Formula	Space group	Theory	E(VB) − E(VB−1) [eV]
RbY2InSe4	P-6m2	r2SCAN+rVV10	0.78